Computed values

Formula & Symmetry & Theory & Remark & E$_{form}$ [eV/atom] \\
\hline
Y2Pt2Bi & P4/mbm & LDA & doubtful: it includes the strain energy of another functional's geometry & -1.1 \\
Ca$_{6}$NiRhCu$_{2}$ & Pm & PET-OMat-S (machine-learned potential) & - & -0.2 \\